Relaxed structures from a DFT study of these cases:
- C on Ga's site with added H near the interface of SiO2 on the polar faces of GaN
- C on Ga's site near the interface of SiO2 on the polar faces of GaN

They can include metastable forms and reference structures, such as a clean host or a free molecule. Learned potentials proposed many of the starting structures, and made any amorphous part.

A periodic cell (CGa78H7N75O73Si33, charge +3, net moment 1 μB), relaxed in r2SCAN:
267
Lattice="11.4786 0 0 -0.4415 11.4701 0 0.483 -0.349 25.1699" pbc="T T T"
N 2.305 8.857 0.423
N 8.469 7.206 0.501
N 4.604 11.128 0.589
N 9.39 4.188 0.702
N 6.257 4.889 0.74
N 3.224 5.743 0.705
N 0.125 6.49 0.699
N 5.417 8.02 0.67
N 1.895 0.47 0.847
N 1.021 3.475 0.842
N 10.715 9.574 0.818
N 7.733 10.373 0.842
N 10.325 1.195 0.9
N 7.202 1.938 0.893
N 4.118 2.737 0.965
Ga 8.023 5.439 1.23
Ga 1.884 7.073 1.225
Ga 10.264 7.744 1.212
Ga 4.073 9.364 1.159
Ga 3.726 0.895 1.312
Ga 11.136 4.749 1.326
Ga 5 6.208 1.325
Ga 7.21 8.564 1.266
Ga 1.035 10.101 1.288
Ga 6.764 0.126 1.351
Ga 8.985 2.433 1.409
Ga 2.769 4.008 1.416
Ga 0.571 1.712 1.482
Ga 5.886 3.196 1.507
Ga 9.466 10.901 1.475
N 1.899 7.055 3.243
N 10.263 7.791 3.227
N 7.196 8.558 3.246
N 4.085 9.339 3.194
N 6.756 0.141 3.343
N 3.682 0.908 3.328
N 11.164 4.732 3.304
N 8.07 5.506 3.255
N 4.984 6.261 3.291
N 1.023 10.083 3.275
N 0.588 1.687 3.42
N 8.954 2.437 3.383
N 5.871 3.205 3.441
N 2.775 3.986 3.37
N 9.424 10.854 3.42
Ga 5.412 8.066 3.797
Ga 1.917 0.387 3.942
Ga 9.398 4.236 3.907
Ga 6.32 5.009 3.925
Ga 3.212 5.78 3.907
Ga 0.119 6.53 3.868
Ga 8.518 7.286 3.858
Ga 2.344 8.826 3.882
Ga 10.75 9.55 3.924
Ga 7.639 10.337 3.923
Ga 4.547 11.099 3.911
Ga 10.295 1.178 4.006
Ga 7.195 1.919 3.994
Ga 4.088 2.689 3.985
Ga 1.008 3.48 3.976
N 5.421 8.062 5.795
N 1.904 0.384 5.919
N 1.016 3.464 5.927
N 9.401 4.238 5.877
N 6.321 5.039 5.928
N 3.236 5.775 5.902
N 0.114 6.531 5.873
N 8.503 7.324 5.865
N 2.353 8.83 5.89
N 10.755 9.564 5.904
N 7.625 10.339 5.931
N 4.554 11.095 5.925
N 10.287 1.164 5.978
N 7.166 1.949 5.962
N 4.091 2.7 5.97
Ga 8.119 5.54 6.421
Ga 4.99 6.312 6.434
Ga 7.153 8.562 6.416
Ga 4.122 9.309 6.42
Ga 3.654 0.892 6.544
Ga 8.948 2.458 6.519
Ga 5.854 3.256 6.545
Ga 2.761 3.997 6.545
Ga 11.169 4.73 6.503
Ga 1.888 7.042 6.47
Ga 10.266 7.808 6.518
Ga 9.417 10.819 6.53
Ga 6.755 0.16 6.552
Ga 0.602 1.673 6.552
Ga 1.021 10.089 6.561
H 7.409 4.748 8.343
N 8.139 5.462 8.444
N 1.871 7.049 8.411
N 6.762 0.186 8.524
N 3.681 0.835 8.514
N 0.618 1.652 8.526
N 8.919 2.454 8.462
N 5.836 3.39 8.544
N 2.768 4.043 8.506
N 11.181 4.702 8.461
N 10.124 7.778 8.493
N 9.384 10.753 8.497
N 5.061 6.692 8.583
N 6.777 8.44 8.581
N 4.415 9.039 8.566
N 1.054 10.048 8.556
C 5.423 8.07 8.661
Ga 10.261 1.143 9.007
Ga 0.087 6.52 8.995
Ga 4.049 2.699 9.076
Ga 9.473 4.168 9.145
Ga 1.914 0.371 9.238
Ga 7.162 2.01 9.161
Ga 1.002 3.448 9.198
Ga 3.125 5.842 9.195
Ga 8.357 7.272 9.211
Ga 2.37 8.736 9.151
Ga 10.73 9.511 9.212
Ga 7.602 10.359 9.187
Ga 4.608 11.086 9.155
Ga 5.912 5.115 9.478
N 10.22 1.171 10.882
N 0.217 6.521 10.855
N 3.985 2.74 10.956
N 7.112 1.955 11.099
N 9.35 4.207 11.065
N 3.254 5.771 11.099
N 2.398 8.789 11.069
N 7.718 10.328 11.113
N 4.534 11.12 11.11
N 0.897 3.425 11.226
N 8.452 7.259 11.152
N 10.775 9.466 11.245
N 1.921 0.394 11.282
N 6.16 4.97 11.36
Ga 11.105 4.846 11.635
Ga 6.8 0.149 11.732
Ga 0.418 1.554 11.728
Ga 8.924 2.409 11.678
Ga 10.326 7.578 11.677
Ga 4.088 9.366 11.65
Ga 9.531 10.9 11.688
Ga 3.734 1.029 11.763
Ga 5.7 3.073 11.804
Ga 2.715 3.983 11.803
Ga 8.014 5.438 11.794
Ga 1.882 7.003 11.784
N 5.447 8.061 11.812
Ga 1.081 10.025 11.908
Ga 7.311 8.623 12.003
Ga 4.848 6.223 12.17
O 10.584 6.085 13.036
O 10.953 0.327 13.177
O 4.874 2.008 13.222
H 2.81 4.018 13.324
H 1.719 6.9 13.295
O 8.922 1.976 13.425
O 6.198 11.202 13.441
O 8.169 5.308 13.567
O 1.564 9.746 13.61
O 7.551 8.936 13.768
O 4.799 6.296 13.964
Si 9.826 0.942 14.273
Si 9.592 5.589 14.266
Si 7.103 10.347 14.472
Si 4.957 2.422 14.844
O 8.499 11.154 14.779
O 6.056 3.634 14.861
O 10.174 4.243 14.906
O 3.142 8.064 14.943
Si 2.398 9.503 14.966
O 3.58 10.627 14.952
O 3.5 2.917 15.322
Si 3.887 6.671 15.27
O 9.616 6.825 15.294
O 2.779 5.484 15.412
O 10.601 1.697 15.455
O 5.449 1.19 15.744
O 0.985 3.501 15.708
O 6.107 10.23 15.745
Si 10.895 3.222 15.943
Si 2.491 3.998 15.999
O 7.348 5.859 16.018
Si 4.74 11.076 16.009
Si 6.762 4.33 16.167
O 1.5 9.626 16.276
Si 8.502 6.947 16.46
O 7.895 3.315 16.697
O 4.74 6.82 16.658
O 8.175 8.524 16.663
O 10.48 9.877 16.854
O 5.593 4.452 17.284
O 10.332 3.376 17.459
Si 0.475 9.613 17.511
Si 9.01 9.648 17.508
O 4.2 10.821 17.5
O 2.656 4.04 17.575
O 8.088 10.964 17.684
Si 5.256 5.913 17.934
O 9.101 6.458 17.876
Si 8.806 3.203 18.05
O 0.538 8.176 18.275
O 0.886 10.807 18.54
O 6.6 6.405 18.727
O 8.574 1.811 18.808
Si 4.856 -0.155 19.037
Si 7.992 0.317 18.993
Si 2.724 4.836 18.97
O 4.063 5.757 18.998
O 9.371 9.188 19.023
O 6.4 0.298 19.132
O 8.349 4.348 19.107
Si 8.139 5.956 19.088
O 1.44 5.8 19.164
O 3.965 1.177 19.3
Si 0.998 7.304 19.569
O 2.822 3.651 20.037
O 4.015 10.062 20.009
Si 1.169 -0.154 20.082
O 2.291 8.024 20.218
O 1.625 1.376 20.338
Si 3.091 2.093 20.328
O 8.119 11.072 20.34
Si 9.407 10.103 20.372
O 8.615 6.608 20.475
O 10.668 11.099 20.505
O 11.245 7.164 20.637
Si 2.864 9.364 20.922
O 1.649 10.42 21.058
Si 9.786 7.373 21.291
O 9.455 8.949 21.492
O 3.946 2.198 21.697
O 5.369 0.052 22.302
O 3.25 8.931 22.455
Si 4.846 1.478 22.801
O 9.7 6.756 22.823
O 5.742 8.96 23.391
O 4.931 4.46 23.505
O 11.084 4.565 23.543
O 1.115 7.651 23.501
O 6.062 2.23 23.586
O 9.764 2.214 23.635
O 8.382 4.43 23.643
O 2.331 5.038 23.55
O 6.987 6.554 23.637
O 1.139 1.206 23.737
Si 2.285 8.705 23.747
Ga 5.625 10.703 23.729
O 7.808 -0.243 23.803
O 4.287 6.906 23.787
O 9.937 10.641 23.828
Ga 6.62 3.999 23.934
Ga 0.764 5.898 23.883
Si 8.545 7.037 23.917
O 8.322 8.626 23.853
O 1.634 10.199 23.878
O 3.731 1.006 23.964
Si 9.803 3.759 24.035
Ga 10.872 0.889 24.073
Si 3.783 5.379 24.063
Si 5.748 7.554 24.054
Si 2.325 0.279 24.246
Si 8.465 10.168 24.228
H 7.651 1.563 25.035
H 1.517 3.067 24.987
H 11.141 9.355 24.971
H 4.689 2.419 25.118

A periodic cell (CGa78H7N75O73Si33, charge +3, net moment 1 μB), relaxed in r2SCAN:
267
Lattice="11.4786 0 0 -0.4415 11.4701 0 0.483 -0.349 25.1699" pbc="T T T"
N 2.294 8.849 0.426
N 8.457 7.195 0.504
N 4.593 11.119 0.588
N 9.375 4.178 0.705
N 6.247 4.878 0.74
N 3.213 5.735 0.708
N 0.109 6.48 0.709
N 5.409 8.012 0.672
N 1.883 0.462 0.848
N 1.004 3.466 0.845
N 10.702 9.562 0.826
N 7.723 10.359 0.847
N 10.312 1.187 0.908
N 7.193 1.928 0.9
N 4.106 2.727 0.963
Ga 8.01 5.429 1.238
Ga 1.871 7.064 1.224
Ga 10.246 7.734 1.222
Ga 4.064 9.355 1.158
Ga 3.714 0.885 1.31
Ga 11.117 4.737 1.334
Ga 4.994 6.198 1.324
Ga 7.203 8.551 1.277
Ga 1.021 10.093 1.287
Ga 6.755 0.114 1.353
Ga 8.975 2.427 1.422
Ga 2.755 3.995 1.409
Ga 0.558 1.702 1.487
Ga 5.875 3.186 1.51
Ga 9.454 10.892 1.482
N 1.885 7.043 3.247
N 10.241 7.78 3.241
N 4.078 9.33 3.191
N 6.748 0.125 3.344
N 3.67 0.895 3.327
N 11.138 4.716 3.315
N 8.054 5.495 3.256
N 4.98 6.25 3.289
N 7.192 8.542 3.257
N 1.009 10.075 3.276
N 0.577 1.677 3.426
N 8.945 2.433 3.395
N 5.859 3.193 3.442
N 2.758 3.972 3.364
N 9.415 10.845 3.427
Ga 5.405 8.057 3.798
Ga 1.907 0.379 3.944
Ga 9.368 4.235 3.94
Ga 6.313 4.996 3.939
Ga 3.21 5.762 3.881
Ga 0.095 6.516 3.858
Ga 8.499 7.26 3.895
Ga 2.337 8.823 3.866
Ga 10.738 9.54 3.932
Ga 7.632 10.322 3.931
Ga 4.538 11.091 3.912
Ga 10.284 1.17 4.014
Ga 7.184 1.905 3.993
Ga 4.075 2.677 3.983
Ga 0.991 3.472 3.979
N 5.415 8.058 5.793
N 1.897 0.375 5.925
N 0.997 3.461 5.934
N 9.356 4.242 5.912
N 6.291 5.017 5.93
N 3.237 5.755 5.881
N 0.095 6.514 5.867
N 8.482 7.279 5.905
N 2.349 8.817 5.88
N 10.754 9.55 5.916
N 7.626 10.321 5.938
N 4.544 11.087 5.927
N 10.28 1.155 5.986
N 7.159 1.925 5.951
N 4.07 2.689 5.964
Ga 4.986 6.308 6.422
Ga 1.887 7.005 6.35
Ga 7.15 8.545 6.432
Ga 4.118 9.303 6.419
Ga 8.931 2.448 6.526
Ga 5.845 3.227 6.543
Ga 2.748 3.989 6.539
Ga 11.133 4.715 6.506
Ga 10.245 7.792 6.522
Ga 9.415 10.81 6.542
Ga 6.752 0.142 6.551
Ga 3.648 0.887 6.551
Ga 0.593 1.667 6.557
Ga 8.049 5.502 6.573
Ga 1.025 10.083 6.56
H 1.201 7.949 8.179
N 1.791 7.122 8.357
N 6.771 0.165 8.521
N 3.678 0.855 8.521
N 0.625 1.656 8.532
N 8.909 2.442 8.464
N 5.822 3.319 8.509
N 2.747 4.114 8.5
N 11.116 4.671 8.465
N 10.165 7.795 8.502
N 9.4 10.75 8.511
N 8.017 5.509 8.551
N 5.049 6.704 8.563
N 6.769 8.445 8.578
N 4.417 9.063 8.569
N 1.109 10.022 8.579
C 5.425 8.065 8.653
Ga 10.259 1.155 9.014
Ga -0.004 6.441 9.042
Ga 7.152 1.992 9.139
Ga 4.052 2.743 9.066
Ga 9.351 4.194 9.138
Ga 0.981 3.463 9.204
Ga 3.261 5.86 9.201
Ga 8.395 7.268 9.225
Ga 10.751 9.52 9.241
Ga 7.607 10.349 9.197
Ga 4.619 11.123 9.172
Ga 1.924 0.387 9.251
Ga 6.281 5.064 9.268
Ga 2.537 8.85 9.266
N 10.227 1.184 10.887
N 3.973 2.77 10.943
N 0.228 6.528 10.872
N 7.114 1.964 11.084
N 9.348 4.219 11.072
N 3.244 5.815 11.084
N 7.728 10.344 11.124
N 4.54 11.144 11.124
N 0.898 3.44 11.227
N 8.48 7.289 11.173
N 2.443 8.818 11.151
N 1.931 0.412 11.296
N 6.194 4.982 11.253
N 10.796 9.482 11.263
Ga 11.096 4.847 11.647
Ga 6.812 0.175 11.742
Ga 0.422 1.57 11.731
Ga 8.921 2.423 11.671
Ga 5.708 3.122 11.741
Ga 10.338 7.592 11.705
Ga 9.538 10.914 11.694
Ga 3.747 1.066 11.77
Ga 2.714 4.012 11.789
Ga 8.009 5.457 11.789
Ga 1.891 7.014 11.809
N 5.479 8.081 11.818
Ga 4.14 9.406 11.757
Ga 1.086 10.055 11.945
Ga 7.338 8.637 12.024
Ga 4.899 6.221 12.075
O 10.592 6.091 13.046
O 10.952 0.338 13.183
O 4.888 2.035 13.195
H 2.815 4.076 13.307
H 1.683 6.906 13.311
O 8.908 1.976 13.417
O 6.177 11.16 13.433
O 8.162 5.342 13.565
O 1.516 9.759 13.655
O 7.581 8.94 13.791
O 4.807 6.296 13.884
Si 9.821 0.956 14.272
Si 9.585 5.604 14.267
Si 7.107 10.345 14.481
Si 4.96 2.437 14.82
O 8.488 11.176 14.785
O 6.061 3.646 14.855
O 10.154 4.25 14.903
O 3.177 8.072 14.883
O 3.579 10.63 14.943
Si 2.404 9.496 14.972
Si 3.917 6.672 15.208
O 3.499 2.926 15.296
O 9.629 6.837 15.299
O 10.601 1.713 15.449
O 2.802 5.493 15.369
O 5.445 1.198 15.717
O 0.981 3.529 15.684
O 6.108 10.238 15.754
Si 10.894 3.238 15.936
Si 2.494 4.015 15.969
O 7.371 5.854 16.023
Si 4.739 11.087 16.001
Si 6.772 4.329 16.164
O 1.542 9.578 16.308
Si 8.516 6.954 16.465
O 4.77 6.819 16.598
O 7.896 3.304 16.694
O 8.186 8.531 16.669
O 10.504 9.867 16.849
O 5.601 4.457 17.278
O 10.335 3.388 17.455
O 2.652 4.067 17.546
Si 0.491 9.595 17.522
Si 9.033 9.652 17.507
O 4.198 10.834 17.492
O 8.12 10.974 17.681
Si 5.265 5.93 17.899
O 9.114 6.468 17.882
Si 8.809 3.207 18.047
O 0.531 8.161 18.29
O 0.899 10.796 18.544
O 6.603 6.422 18.704
O 8.58 1.817 18.812
Si 2.737 4.849 18.947
Si 4.87 -0.164 19.034
Si 8.01 0.317 18.991
O 4.06 5.794 18.952
O 9.393 9.195 19.023
O 6.417 0.278 19.122
O 8.343 4.357 19.096
Si 8.137 5.965 19.082
O 1.447 5.795 19.18
O 3.988 1.17 19.308
Si 0.995 7.295 19.584
O 2.871 3.657 20.003
O 4.027 10.048 20
Si 1.185 -0.145 20.079
O 2.279 8.032 20.233
O 1.633 1.392 20.31
Si 3.107 2.098 20.315
O 8.139 11.077 20.34
Si 9.425 10.105 20.375
O 8.604 6.614 20.475
O 10.688 11.099 20.514
O 11.24 7.145 20.648
Si 2.871 9.369 20.926
O 1.677 10.45 21.063
Si 9.78 7.368 21.295
O 9.464 8.948 21.493
O 3.935 2.199 21.701
O 5.361 0.047 22.3
O 3.247 8.933 22.461
Si 4.832 1.471 22.802
O 9.688 6.748 22.825
O 5.734 8.953 23.393
O 4.921 4.455 23.506
O 11.072 4.555 23.549
O 1.111 7.639 23.503
O 6.046 2.221 23.592
O 9.751 2.204 23.638
O 8.37 4.421 23.642
O 2.32 5.03 23.556
O 6.976 6.546 23.639
O 1.124 1.197 23.74
Si 2.277 8.697 23.749
Ga 5.615 10.697 23.728
O 7.799 -0.252 23.809
O 4.276 6.901 23.791
O 9.928 10.632 23.836
Ga 6.609 3.99 23.937
Ga 0.752 5.889 23.888
Si 8.535 7.027 23.919
O 8.313 8.617 23.852
O 1.618 10.188 23.882
O 3.717 0.994 23.962
Si 9.79 3.749 24.038
Ga 10.858 0.881 24.08
Si 3.773 5.372 24.065
Si 5.739 7.546 24.056
Si 2.31 0.269 24.246
Si 8.454 10.157 24.233
H 7.647 1.554 25.042
H 1.494 3.057 24.99
H 11.125 9.342 24.978
H 4.684 2.407 25.117

A periodic cell (CGa78H7N75O73Si33, charge +2), relaxed in r2SCAN:
267
Lattice="11.4786 0 0 -0.4415 11.4701 0 0.483 -0.349 25.1699" pbc="T T T"
N 2.292 8.856 0.427
N 8.457 7.205 0.506
N 4.592 11.126 0.592
N 9.375 4.188 0.706
N 6.245 4.886 0.742
N 3.211 5.742 0.71
N 0.109 6.488 0.711
N 5.407 8.018 0.677
N 10.701 9.57 0.828
N 7.72 10.367 0.843
N 1.88 0.468 0.851
N 10.31 1.196 0.909
N 7.192 1.936 0.901
N 1.002 3.476 0.851
N 4.103 2.735 0.968
Ga 8.008 5.438 1.248
Ga 1.869 7.071 1.238
Ga 10.247 7.741 1.236
Ga 4.061 9.361 1.172
Ga 3.712 0.893 1.322
Ga 11.116 4.748 1.349
Ga 4.988 6.204 1.337
Ga 7.201 8.558 1.286
Ga 1.02 10.098 1.301
Ga 6.753 0.122 1.361
Ga 8.973 2.437 1.429
Ga 2.753 4.006 1.425
Ga 0.557 1.711 1.495
Ga 5.873 3.194 1.516
Ga 9.452 10.899 1.486
N 1.884 7.053 3.245
N 10.242 7.785 3.245
N 4.072 9.335 3.194
N 6.745 0.133 3.343
N 3.668 0.903 3.327
N 11.139 4.73 3.323
N 8.051 5.502 3.258
N 4.972 6.255 3.293
N 7.191 8.549 3.257
N 1.009 10.08 3.28
N 0.575 1.686 3.427
N 8.944 2.443 3.396
N 5.858 3.2 3.443
N 2.756 3.984 3.372
N 9.412 10.854 3.423
Ga 5.402 8.062 3.808
Ga 6.308 5.004 3.949
Ga 3.199 5.778 3.915
Ga 0.105 6.529 3.888
Ga 8.499 7.267 3.904
Ga 2.332 8.823 3.892
Ga 10.734 9.547 3.938
Ga 7.629 10.329 3.937
Ga 4.535 11.096 3.92
Ga 1.904 0.385 3.952
Ga 10.282 1.178 4.02
Ga 7.183 1.913 4
Ga 4.073 2.686 3.992
Ga 0.99 3.481 3.991
Ga 9.368 4.246 3.951
N 5.412 8.062 5.787
N 1.892 0.382 5.922
N 0.994 3.469 5.936
N 9.358 4.253 5.916
N 6.288 5.023 5.931
N 3.218 5.774 5.895
N 0.105 6.531 5.881
N 8.482 7.286 5.904
N 2.342 8.828 5.889
N 10.742 9.56 5.909
N 7.621 10.328 5.932
N 4.543 11.092 5.922
N 10.277 1.163 5.983
N 7.16 1.932 5.953
N 4.07 2.694 5.962
Ga 4.973 6.312 6.436
Ga 7.148 8.55 6.439
Ga 4.114 9.305 6.429
Ga 8.933 2.459 6.533
Ga 11.138 4.733 6.523
Ga 1.88 7.039 6.484
Ga 10.25 7.8 6.532
Ga 9.408 10.818 6.543
Ga 6.749 0.148 6.554
Ga 3.644 0.891 6.552
Ga 0.591 1.674 6.561
Ga 5.843 3.234 6.551
Ga 2.748 3.998 6.552
Ga 8.047 5.511 6.58
Ga 1.011 10.086 6.569
N 1.896 7.04 8.419
N 6.764 0.168 8.52
N 3.679 0.839 8.515
N 0.617 1.659 8.529
N 8.914 2.457 8.466
N 5.827 3.32 8.512
N 2.761 4.054 8.503
N 11.136 4.713 8.473
N 5.079 6.7 8.542
N 10.168 7.807 8.499
N 4.407 9.049 8.535
N 9.385 10.761 8.506
N 8.022 5.512 8.553
C 5.423 8.065 8.604
N 6.781 8.458 8.55
N 1.065 10.057 8.559
Ga 10.256 1.16 9.012
Ga 0.107 6.522 8.998
Ga 7.155 1.994 9.139
Ga 4.058 2.721 9.069
Ga 9.375 4.217 9.134
Ga 4.606 11.088 9.148
Ga 1.921 0.383 9.24
Ga 0.984 3.469 9.191
Ga 3.206 5.845 9.191
Ga 8.417 7.268 9.22
Ga 2.375 8.735 9.15
Ga 10.746 9.528 9.218
Ga 7.601 10.347 9.193
Ga 6.277 5.074 9.269
H 5.564 7.913 10.629
N 10.228 1.179 10.886
N 3.983 2.75 10.946
N 0.228 6.529 10.858
N 7.119 1.954 11.084
N 9.352 4.214 11.069
N 3.266 5.785 11.098
N 2.41 8.797 11.075
N 7.726 10.335 11.124
N 4.542 11.126 11.11
N 0.901 3.435 11.214
N 8.479 7.287 11.176
N 10.793 9.482 11.249
N 1.932 0.405 11.287
N 6.2 4.978 11.262
Ga 11.104 4.85 11.617
N 5.487 8.047 11.639
Ga 4.111 9.364 11.629
Ga 6.808 0.161 11.733
Ga 0.428 1.569 11.715
Ga 8.924 2.42 11.667
Ga 5.713 3.114 11.737
Ga 10.345 7.59 11.681
Ga 9.54 10.909 11.686
Ga 3.75 1.047 11.759
Ga 2.72 3.999 11.788
Ga 8.016 5.45 11.786
Ga 1.899 6.999 11.783
Ga 1.096 10.034 11.91
Ga 7.333 8.63 12.038
Ga 4.896 6.197 12.128
O 10.607 6.079 13.042
O 10.948 0.329 13.183
O 4.894 2.028 13.201
H 2.779 4.014 13.311
H 1.708 6.919 13.291
O 8.921 1.988 13.419
O 6.188 11.192 13.439
O 8.176 5.334 13.566
O 1.549 9.748 13.623
O 7.548 8.942 13.798
O 4.811 6.239 13.923
Si 9.823 0.954 14.267
Si 9.601 5.599 14.258
Si 7.102 10.356 14.477
Si 4.966 2.435 14.818
O 8.488 11.178 14.791
O 6.081 3.63 14.858
O 10.162 4.255 14.924
O 3.209 8.071 14.877
Si 2.417 9.484 14.951
O 3.57 10.637 14.962
Si 3.92 6.652 15.213
O 3.514 2.944 15.302
O 9.632 6.835 15.292
O 2.768 5.509 15.408
O 10.6 1.706 15.453
O 5.435 1.203 15.735
O 0.988 3.509 15.7
O 6.108 10.249 15.757
Si 10.899 3.228 15.941
Si 2.494 4.016 15.976
O 7.371 5.85 16.025
Si 4.737 11.089 16.006
Si 6.78 4.322 16.162
O 1.531 9.547 16.28
Si 8.519 6.948 16.456
O 4.764 6.809 16.614
O 7.907 3.304 16.703
O 8.186 8.524 16.668
O 10.505 9.863 16.855
O 5.612 4.447 17.281
O 10.345 3.373 17.466
Si 0.5 9.584 17.506
Si 9.03 9.644 17.504
O 4.205 10.827 17.502
O 2.66 4.044 17.557
O 8.122 10.969 17.687
Si 5.27 5.918 17.902
O 9.117 6.461 17.875
Si 8.819 3.203 18.053
O 0.536 8.16 18.294
O 0.922 10.788 18.523
O 6.608 6.411 18.711
O 8.583 1.813 18.821
Si 2.743 4.838 18.95
Si 4.875 -0.168 19.04
Si 8.014 0.313 18.996
O 4.071 5.774 18.965
O 9.382 9.18 19.02
O 6.422 0.274 19.135
O 8.359 4.353 19.105
Si 8.145 5.961 19.079
O 1.455 5.79 19.175
O 3.996 1.17 19.311
Si 1.003 7.289 19.584
O 2.863 3.652 20.015
O 4.03 10.047 20.011
Si 1.192 -0.155 20.058
O 2.29 8.022 20.233
O 1.639 1.38 20.3
Si 3.109 2.093 20.317
O 8.144 11.069 20.343
Si 9.43 10.096 20.366
O 8.615 6.615 20.47
O 10.692 11.094 20.477
O 11.25 7.136 20.65
Si 2.873 9.362 20.929
O 1.669 10.435 21.051
Si 9.79 7.365 21.296
O 9.485 8.947 21.49
O 3.935 2.194 21.703
O 5.358 0.046 22.312
O 3.244 8.932 22.465
Si 4.833 1.473 22.809
O 9.686 6.751 22.826
O 5.735 8.957 23.397
O 4.918 4.46 23.509
O 11.07 4.567 23.547
O 1.107 7.648 23.506
O 6.048 2.228 23.59
O 9.757 2.215 23.635
O 8.368 4.423 23.641
O 2.32 5.041 23.554
O 6.978 6.556 23.643
O 1.125 1.203 23.739
Ga 5.612 10.7 23.745
O 7.797 -0.246 23.804
O 4.279 6.905 23.792
O 8.32 8.627 23.843
Si 2.275 8.704 23.758
O 9.925 10.644 23.832
Ga 6.607 3.997 23.947
Ga 0.752 5.897 23.901
Si 8.536 7.039 23.924
O 1.621 10.198 23.877
O 3.715 1.004 23.967
Si 9.79 3.759 24.043
Ga 10.859 0.891 24.089
Si 3.772 5.379 24.072
Si 5.739 7.553 24.065
Si 8.454 10.167 24.233
Si 2.309 0.276 24.253
H 7.646 1.561 25.043
H 1.493 3.071 24.997
H 11.127 9.345 24.98
H 4.674 2.418 25.122
